With r²SCAN ΔSCF on r²SCAN+rVV10 geometries, we obtain for an N atom (bonded to 2 C and Al) of intact adsorbed Al(NMe2)3 on Ru(0001), with a full layer of H in fcc hollows (coverage 0.99 per nm²) (remark: not checked against measurements; a bond of the surface opens) an initial-state part of the N 1s shift (relative to N bonded to 2 C and Al in gaseous Al(NMe2)3, after adding the adsorbate-free surface's work function) of 0.47 eV.